Simulation summary

Calculations on BaGa$_{2}$As$_{2}$ (space group P2$_{1}$/c, #14) with GLLB-SC yield a theoretical smallest valence-to-conduction band gap at the same k-point of 2.107 eV.
Calculations on α-copper(I) tetrachloroaluminate with DFT-PBEsol (remark: without LO-TO splitting) yield a highest-frequency Γ mode without LO–TO splitting of 500 cm⁻¹.
Calculations on ScGe$_{2}$InTe$_{5}$ (space group P3m1, #156) (+1% (0001) biaxial strain, out-of-plane dimension fixed) with rVV10 yield a N(E$_{F}$) of 0.117 states/eV per atom, an energy relative to the unstrained structure of 1.685 meV per atom and an avg. in-plane stress (+ = tension) of 0.897 GPa.
With DFT-PBEsol, we obtain for BaSrHf2Pt4Bi4 (space group R3m) a unit-cell parameter a of 4.647 Å, a unit-cell parameter c of 50.19 Å, a volumetric mass density of 11.67 g/cm^3 and a mean nearest-neighbor separation of 2.780 Å.
Calculations on HfZr2NbSe8 (space group Pmm2) with AM05 (remark: doubtful) yield an average DOS within approximately ±0.4 eV of the Fermi level of 0.384 states/eV per atom.
With DFT (LDA), we obtain for Sn4S5Se3 (space group R3m) (-2.25% uniaxial strain along [1-100], other dimensions held) (remark: doubtful: the gap is so narrow that the bands may be inverted) a m$_{e}$* of 0.29 m0.
Calculations on Ba$_{3}$TaHf$_{2}$O$_{9}$ (space group P4/mmm, #123) with MACE-MPA-0 (machine-learned potential) yield a frequency of the lowest Γ-point optical mode (negative values denote imaginary frequencies) of 64.60 cm⁻¹.
Calculations on InGa3O6 (space group Cm) with DFT-PBEsol (remark: doubtful) yield a unit-cell parameter a of 11.37 Å and a unit-cell parameter c of 6.688 Å.